According to HSE06 + SOC, electrons in Ba4InTaO8 (space group Cmmm) has a Seebeck coefficient at 900 K and a carrier concentration of 1e+18 cm⁻³ of -650 uV/K, a Seebeck coefficient at 900 K and a carrier concentration of 1e+19 cm⁻³ of -453 uV/K, a Seebeck coefficient at 900 K and a carrier concentration of 1e+20 cm⁻³ of -265 uV/K and a Seebeck coefficient at 900 K and a carrier concentration of 1e+21 cm⁻³ of -110 uV/K.